Calculated properties

Calculations on wurtzite BeSe with DFT-LDA yield an energy relative to the zinc blende structure of 5.57 meV/atom.
With PET-OMat-S (machine-learned potential), we obtain for wurtzite BP (space group P6$_{3}$mc) an energy relative to the zinc blende structure of 13.23 meV/atom.